Computed values

r²SCAN run on Nb₃TiSiS₄ [I4/mcm, No. 140] (remark: the magnetic order is undecided) finished: net magnetic moment μ = 0.07 Bohr magnetons per atom
r²SCAN run on RhTa [Pmma, No. 51] finished: volume per atom = 15.7 Å³/atom
r²SCAN run on WV [Pm-3m, No. 221], (210) face finished: WF = 4.23 eV
r2SCAN+rVV10 run on ZrYbS₃ [R-3, No. 148] finished: ΔH_f = -2.06 eV per atom